Simulation summary

| Formula | Symmetry | Functional | Extinction coefficient k of the film at 365 nm | n_film(365 nm) |
|---|---|---|---|---|
| tetragonal ScHfIr2BiTe | I-4 | r2SCAN, with independent particles | 2.23 | 3.68 |
| monoclinic TaNbMoSi6 | P2 | r2SCAN, with independent particles | 2.54 | 3.96 |